Simulation summary

Crystal; Symmetry; System; Functional; Density of states N(E) averaged over approximately EF ± 0.4 eV [states/eV per atom]
Zr6Mn2FeRh3; Cmmm; -; vdW-DF-cx; 0.682
TiRh; Cmcm; constrained to the VRh lattice; r²SCAN; 0.824